First-principles data

Calculations on solid Zr(C8H14NO2)2(OiPr)2 (C8H14NO2 has SMILES CCN(CC)C(=O)C=C(C)[O-]) (molecular crystal in the P21/c structure, primitive cell of 4 formula units) with rev-vdW-DF2 yield a ⟨Zr–O⟩ of 2.099 Å, a shortest C···H contact between neighbouring molecules of 2.78 Å, a smallest intermolecular H–H separation of 2.23 Å, a shortest O···H contact between neighbouring molecules of 2.58 Å and a shortest Zr···C contact between neighbouring molecules of 4.13 Å. Calculations on solid Zr(C8H14NO2)2(OtBu)2 (C8H14NO2 has SMILES CC1(C)COC(C(C)(C)[O-])=N1) (disordered molecular crystal modeled as ordered, space group P21/c, 4 formula units in the primitive cell) with rev-vdW-DF2 yield a ⟨Zr–O⟩ of 2.027 Å, a ⟨Zr–N⟩ of 2.406 Å, a shortest C···H contact between neighbouring molecules of 2.73 Å, a smallest intermolecular H–H separation of 2.17 Å and a shortest O···H contact between neighbouring molecules of 2.64 Å.